{"compound": "amorphous InGaZnO_x (In/Ga/Zn molar ratio 1/1/2)", "system": "Zn atom (with a share of the trapped electrons; neighbours O at 1.90, 2.02 and 2.09 Å; nearest metal Ga at 2.46 Å; 1.81 Å from the defect) at an O vacancy with one H 2.1 Å away (charge -1; as H on metal; the missing O was bonded to 1 Ga and 3 Zn; the metals nearest to the vacant site are Ga at 1.5 Å, Zn at 1.7 Å, Zn at 1.8 Å, Zn at 2.0 Å and Zn at 3.3 Å)", "method": "HSE06 on r2SCAN geometries", "remark": "such values missed their lab check; a learned potential made the glass; it may ionize in a larger cell; metals trap two of the electrons, and in HSE06 such forms are almost never as stable as charge +1; the sign means little, as η is near 1", "QCC C_Q for Zn-67 [MHz]": -21.9, "EFG asymmetry parameter η": 0.92}
{"compound": "gaseous SnCl4(SMe2)", "system": "name: tetrachloro(dimethyl sulfide)tin", "method": "binary-encounter-Bethe (BEB) theory on Hartree-Fock orbitals with an ωB97M-V threshold", "remark": "this method missed its lab check", "maximum total electron-impact ionization cross section [Å²]": 24.0}
{"compound": "metathesis reaction CoCl₂ + SiH(CH₃)₃ → CoHCl + SiCl(CH₃)₃ in the gas phase", "method": "ωB97M-V//ωB97X-D3(BJ)", "remark": "not checked against measurements", "enthalpy of activation at 298 K relative to the separated reactants on the quartet path [kJ mol⁻¹]": 45.8}
{"compound": "SiO₂/Si(001) stack (structure 3)", "system": "O atom (bonded to 2 Si at 1.64 to 1.65 Å with an angle of 142°; 2.3 Å from the defect's centre; 0.1 Å into the Si from the interface) at a regular Si-Si bond with added O (charge 0; 1.5 Å into the Si from the interface) in a stack", "method": "HSE06 ΔSCF", "remark": "atoms' shifts narrowly missed their lab check; one small model of the interface; includes this model's interface dipole", "O 1s core-level shift with respect to the mean binding energy in the interior of a-SiO₂ without the defect [eV]": -0.99}
{"compound": "InAl3P4", "space_group": "P-43m", "system": "O on P's site, an ordered alloy", "method": "DFT-HSE06", "remark": "the host's gap may be too narrow; this method missed its lab check", "transition level ε(+/-) measured from the VBM [eV]": 1.47, "transition level ε(+/-) measured down from the CBM [eV]": 0.93}
{"compound": "acid hydrolysis of the In–P bond in the InP cluster model In(OH)₂(H₂O)-PH₂ by aqueous H₃O⁺", "system": "extra explicit H2O: 4, etchant: 1 mol/L, reaction type: hydrolysis", "method": "B3LYP-D4/C-PCM", "remark": "this method missed its lab check; the metal has fewer neighbors than in many solids, so may react far more easily than its film; the metal may hold too few waters; ωB97M-V's barriers on metals are below measured ones", "free energy difference at 25 °C between the two points that fix the ωB97M-V barrier (upper minus lower) [kJ mol⁻¹]": 89.2}
{"compound": "β-Si3N4(0001) with 6.0 NH2 and 6.0 NH per nm²", "system": "etch step (*N)2(*NH)HfF + HCl(g) → (*N)2HfClF···*NH2 (HCl adding across the Hf-N back bond (to *NH); Hf in place of the reacting Si atom; the site also has a dative bond to *NH), 1.50 nm² cell", "method": "HSE06-D3(BJ)//r2SCAN+rVV10", "calculated thin-slab energy gap before the reaction step, taking surface states into account [eV]": 4.34, "E_HOMO (slab, before reaction, vs. vacuum) [eV]": -5.14, "slab LUMO energy vs. vacuum before the reaction step [eV]": -0.80, "calculated electronic band gap of the thin slab model at the end of the step, including surface states, with any evolved gas removed [eV]": 4.66, "E_HOMO of the reacted slab (E_vac = 0, any gas product removed) [eV]": -5.62, "vacuum-aligned lowest unoccupied level of the product slab, free of gaseous products [eV]": -0.96}
{"compound": "amorphous phase of LaAlO₃", "system": "reaction Al-O + HF → Al-F + H-O of one molecule with one Al-O bond, at one 1.76 Å bond selected for low product energy, attacked Al coordinated by 4 O, leaving O by 2 Al and 1 La, its other bonds at 95° and 121° to the breaking bond", "method": "r2SCAN on r2SCAN+rVV10 geometries", "remark": "the same calculation in r2SCAN+rVV10 missed its lab check on reaction energies; a learned potential made the glass; other bonds change too; the search is unsure in glasses with a metal; the molecule falls apart with no barrier; the attacked bond doesn't fully break", "reaction energy ΔE referenced to the isolated molecule and the bare glass, negative if favorable [eV]": -1.99}
{"compound": "monoclinic HfO₂", "system": "Te on the O site, charge -1, spin 1/2, on the O site with 3 Hf at a mean 2.08 Å, about C1 symmetry, nucleus: Hf with 6 O at 2.10 to 2.24 Å and 1 Te at 2.58 Å, with the most spin", "method": "DD-PBE0 on HSE06 geometries", "atomic spin population (Voronoi partitioning) [electrons]": 0.357}
{"compound": "all-amorphous HfO₂-on-InGa₃Zn₂O₈ stack", "system": "Hf atom (bonded to 8 O at 2.00 to 2.60 Å; 3.4 Å from the defect's centre; 3.0 Å into the amorphous HfO2 from the interface) at an O vacancy with added N (charge +5; 0.3 Å into the amorphous HfO2 from the interface) in a stack", "method": "HSE06 ΔSCF", "remark": "atoms' shifts narrowly missed their lab check; one small model of the interface; includes a wider rearrangement of the stack; atoms move off their sites; the frozen core made Hf's shifts 21% too large in test molecules", "Hf 4f core-level shift (CLS) referenced to the same atom in the defect-free cell [eV]": 0.64}
{"compound": "ordered Hf₀.₅Zr₀.₅O₂", "space_group": "No. 7", "system": "Al on the Zr site adjacent to Ta on the Hf site, polar orthorhombic phase, Hf and Zr in alternate (001) planes, charge -1, spin 1/2, about C1 symmetry, nucleus: Zr with 7 O at 2.05 to 2.31 Å, 3.43 Å from the atom with the most spin", "method": "DFT-HSE06", "remark": "hardly checked against measurements for such a metal; the isotropic part is numerically unsure by about 3 MHz; the isotropic part lacks core polarization", "isotropic hyperfine parameter a for zirconium-91 [MHz]": -3.40}
{"compound": "wet-etch step in which aqueous HF₂⁻ and NH₄⁺ together break the Si-O bond of the SiO₂ model Si(OSiH₃)(OH)₂-OH", "system": "extra explicit H2O: 3, etchant: 1 mol/L, preassociated, mechanism: associative", "method": "LC-ωPBE-D3(BJ)/SMD//B3LYP-D4", "remark": "this method missed its lab check; the change with temperature is unreliable", "per-bond log10 TST rate (rate in s⁻¹) for 1 M preassociated etchant at T = 80 °C": 4.1}
{"compound": "Ti₂N", "space_group": "No. 136", "system": "anti-rutile-type structure, in tension along [001], other stresses relaxed", "method": "DFT-r2SCAN", "length of the most stretched Ti–N bond at 12.5% tensile strain [angstrom]": 2.204, "length of the most stretched Ti–N bond at 15% tensile strain [angstrom]": 2.231, "length of the most stretched Ti–N bond at 17.5% tensile strain [angstrom]": 2.260, "length of the most stretched Ti–N bond at 20% tensile strain [angstrom]": 2.288, "length of the most stretched Ti–N bond at 22.5% tensile strain [angstrom]": 2.316, "length of the most stretched Ti–N bond at 25% tensile strain [angstrom]": 2.343}
{"compound": "bare Pt(111)", "system": "ordered monolayer of the alkyne C6H10 (R-C≡CH → RCC* + ½ H2, R = butyl), 5 molecules per nm², 1 per cell", "method": "optB88-vdW on rev-vdW-DF2 geometries", "remark": "not checked against measurements", "reaction energy per molecule relative to the uncoated surface and gas-phase molecules (negative = favorable) [eV]": -1.48}
{"compound": "missing As atom near the Al₂O₃/GaAs(001) interface, As-terminated on the GaAs side", "system": "3.6 Å into the GaAs from interface 1, the upper As-terminated (001) face of GaAs against Al2O3, at a site bonded to 4 Ga", "method": "HISS", "remark": "one site in one model; the defect moves or rebonds away from this site; not converged with the cell's size; the same calculation in HSE06 missed its lab check", "effective correlation energy U (negative for negative-U behavior), charge state -1 [eV]": 0.65, "effective correlation energy U (negative for negative-U behavior), charge state -2 [eV]": 0.04}
{"compound": "wurtzite AlN", "space_group": "P63mc", "system": "vanadium (V, which isn't a vacancy) on Al's site, charge -1, spin 3/2, about C1 symmetry, nucleus: V with 4 N at 2.06 to 2.11 Å, part of the defect and with the most spin", "method": "PBEsol on HSE06 geometries", "remark": "not checked against measurements; the sign means little, as η is near 1", "C_Q(⁵¹V) [MHz]": 5.37}
{"compound": "4H-SiC", "space_group": "P63mc", "system": "P on Si's site next to Ti on Si's site, 4H polytype, charge +1, C1 symmetry", "method": "HSE06 at r2SCAN's lattice", "⟨d(P–C)⟩ over 4 C neighbors of the defect P [angstrom]": 1.810}
{"compound": "CH₃CH(CH₃)OH* → CH₃CH(CH₃)O* + H* on Rh(111) with 2.5 Me-amd per nm²", "system": "1.57 nm² cell, Me-amd: N,N'-dimethylacetamidinate", "method": "r2SCAN+rVV10//rev-vdW-DF2", "remark": "the same calculation in rev-vdW-DF2 missed its lab check on clean surfaces' barriers; the slab's lower magnetic state isn't used; it binds differently on the clean surface; the clean surface's cell may differ in width", "transition-state energy relative to that on the clean surface, both referenced to the gas phase [eV]": -0.12}
{"compound": "amorphous Ga-Zn-O with Ga:Zn = 5:1", "system": "O atom (bonded to 2 Ga and 1 Zn at 1.86 to 2.02 Å), quenched, defect-free, sample ID 5", "method": "HSE06 on r2SCAN geometries", "remark": "such values missed their lab check; a learned potential made the glass; the sign means little, as η is near 1", "¹⁷O quadrupole coupling C_Q (eQV_zz/h) [MHz]": -4.46}
{"compound": "amorphous Ga-Zn-O with Ga:Zn = 1:1", "system": "Ga atom (with a share of the trapped electrons; neighbours O at 1.87, 1.89 and 2.07 Å; nearest metal Ga at 2.54 Å; 4.54 Å from the defect) at interstitial H (charge -1; as a hydroxyl; nearest metals Ga at 2.4 Å, Ga at 2.6 Å, Zn at 2.7 Å, Ga at 2.8 Å and Ga at 2.8 Å)", "method": "HSE06 ΔSCF on r2SCAN geometries", "remark": "not checked against measurements; a learned potential made the glass; metals trap two of the electrons; without the cell's charged background, about 0.2 eV higher per unit of positive charge", "gallium 2p core-level binding energy minus its mean value in the film without defects [eV]": -0.32}
{"compound": "Y/V co-substituted Pca2₁ HfO₂ (Y on 6.25% of cation sites, V on 6.25% of cation sites)", "system": "stress-free, one Hf₂₈Y₂V₂O₆₄ SQS, homogeneous ferroelectric reversal, oxygen shifting across the cation planes via the Pbcm phase", "method": "DFT-PBEsol", "remark": "the same calculation in r2SCAN+rVV10 missed its lab check; real films switch at far lower fields", "intrinsic coercive field for forward switching, from the steepest slope of the energy path [MV/cm]": 15.4, "intrinsic coercive field from the maximum slope of the switching path, backward [MV/cm]": 13.6}
{"compound": "reaction AlH2(Me-amd)* → AlH(Me-amd)* + H* on Al/Ru-terminated RuAl(110)", "system": "Me-amd: N,N'-dimethylacetamidinate", "method": "rev-vdW-DF2", "remark": "this method puts whole depositions too far uphill", "reaction energy with each species adsorbed separately [eV]": 0.08}
{"compound": "reaction SiH3CH3* → SiH2CH3* + H* on Si-terminated PtSi(011) (axes b < a < c) precovered with 3.8 CH2CHCH2 per nm²", "system": "in-plane cell area 1.58 nm²", "method": "RPBE//rev-vdW-DF2", "remark": "not checked against measurements", "reaction energy with each species adsorbed separately [eV]": -0.54}
{"compound": "Sn in place of one Si atom 0.4 Å below the Si-terminated ZrSi2(021) surface", "system": "axes c < a < b", "method": "r2SCAN+rVV10 on rescaled rev-vdW-DF2 geometries", "remark": "the same calculation in rev-vdW-DF2 missed its lab check on pure metals; reference state: not fully relaxed", "E_segr from a like site at 5.3 Å depth to this site (negative if exothermic) [eV]": -1.00}